First-principles data

Within DFT-HSE06, the (110) surface of NaZn(SO4)F in C2/c (ending in O over NaSO, from the bulk band edges) is found to have a CBM depth below vacuum of 2.47 eV.
Within DFT-HSE06, C on N's site next to a vacancy of B in h-BN in P63/mmc (remark: C_N–v_B can rearrange into a lower defect) is found to have a trap level Et − Ev (1-/2-) of 3.53 eV and a trap depth Ec − Et (1-/2-) of 2.02 eV.